DFT results

* L10 NiFe (P4/mmm), Cd substituting for Fe, 1 in 16: PBEsol+DMFT highest long-lived on-site d-electron moment in the paramagnetic (PM) phase 2.181 Bohr magnetons, highest instantaneous on-site magnetic moment of the d electrons 2.553 Bohr magnetons
* kieserite-type H₂MnSeO₅, Bi substitutional on Mn, 1/4 substitution: PBEsol+DMFT (remark: not the ground state) highest long-lived on-site d-electron moment in the paramagnetic (PM) phase 4.851 Bohr magnetons, highest instantaneous on-site magnetic moment of the d electrons 4.866 Bohr magnetons
* chalcopyrite zinc silicon diphosphide, Ru substitutional on Zn, x_Ru = 6.25%: PBEsol+DMFT highest long-lived on-site d-electron moment in the paramagnetic (PM) phase 0.933 Bohr magnetons, highest instantaneous on-site magnetic moment of the d electrons 1.584 Bohr magnetons
* FeNb₂Ta₃(100) surface (No. 65), slab thickness = 9.0 Å: PBEsol+DMFT highest long-lived on-site d-electron moment in the paramagnetic (PM) phase 0.768 Bohr magnetons, highest instantaneous on-site magnetic moment of the d electrons 2.008 Bohr magnetons, quasiparticle mass enhancement 1/Z 1.329
* InMn₂CuSe₄ (No. 121), neutral O interstitial, calculated in a cell of 32 atoms: PBEsol+DMFT highest long-lived on-site d-electron moment in the paramagnetic (PM) phase 4.776 Bohr magnetons, highest instantaneous on-site magnetic moment of the d electrons 4.800 Bohr magnetons
* HfCoSi (P4/nmm): PBEsol+DMFT highest long-lived on-site d-electron moment in the paramagnetic (PM) phase 0.151 Bohr magnetons, highest instantaneous on-site magnetic moment of the d electrons 1.381 Bohr magnetons, quasiparticle mass enhancement 1/Z 1.173
* hexagonal magnesium boronitride, Cu substitutional on B, 1/6 substitution: PBEsol+DMFT highest long-lived on-site d-electron moment in the paramagnetic (PM) phase 0.014 Bohr magnetons, highest instantaneous on-site magnetic moment of the d electrons 0.342 Bohr magnetons
* Ni₆Ir₂Mn (No. 2): PBEsol+DMFT (remark: not the ground state) highest long-lived on-site d-electron moment in the paramagnetic (PM) phase 3.264 Bohr magnetons, highest instantaneous on-site magnetic moment of the d electrons 3.491 Bohr magnetons
* Sc2FeC2 (C2/m), (001) surface, 10.8 Å film: PBEsol+DMFT highest long-lived on-site d-electron moment in the paramagnetic (PM) phase 0.704 Bohr magnetons, highest instantaneous on-site magnetic moment of the d electrons 1.851 Bohr magnetons, quasiparticle mass enhancement 1/Z 1.537
* cobalt(IV) oxide (CoO₂) (No. 166), two-dimensional (2D) nanosheet, 2 monolayers: PBEsol+DMFT highest long-lived on-site d-electron moment in the paramagnetic (PM) phase 0.659 Bohr magnetons, highest instantaneous on-site magnetic moment of the d electrons 1.557 Bohr magnetons, quasiparticle mass enhancement 1/Z 1.888
* RhSn2 (I4/mcm): PBEsol+DMFT highest long-lived on-site d-electron moment in the paramagnetic (PM) phase 0.046 Bohr magnetons, highest instantaneous on-site magnetic moment of the d electrons 1.154 Bohr magnetons
* VWGe4 (P4/mmm), (110) surface, 6.9 Å film: PBEsol+DMFT highest long-lived on-site d-electron moment in the paramagnetic (PM) phase 1.742 Bohr magnetons, highest instantaneous on-site magnetic moment of the d electrons 2.522 Bohr magnetons